{"compound": "Sr2Pd2SiGe5", "space_group": "Amm2", "method": "BLYP", "D(E) averaged from about 0.2 eV below to about 0.2 eV above E_F [states/eV per atom]": 0.362}
{"compound": "CoCuInSb", "space_group": "P2/m", "method": "DFT-PBEsol", "D(E) averaged from about 0.2 eV below to about 0.2 eV above E_F [states/eV per atom]": 0.523}
{"compound": "hexagonal Pt2 Sn1 Y1", "space_group": "P6_3/mmc, hexagonal", "system": "ε_[1-100] = -3%, uniaxial", "method": "DFT-r2SCAN", "D(E) averaged from about 0.2 eV below to about 0.2 eV above E_F [states/eV per atom]": 0.408, "E(ε) − E(0) [meV atom⁻¹]": 8.904, "uniaxial stress (tension positive) [GPa]": -4.764}
{"compound": "cubic Pt2 Pu1", "space_group": "Fd-3m, cubic", "method": "WC", "D(E) averaged from about 0.2 eV below to about 0.2 eV above E_F [states/eV per atom]": 2.666, "spin polarisation in the vicinity of the Fermi level [%]": 85.41, "highest spin moment of any atom [Bohr magnetons]": 4.893}